compound, symmetry, case, theory, calculated band gap [eV]
Bi2RuFeO6, "R3, #146", +3% (0001) biaxial strain, AM05, 0.00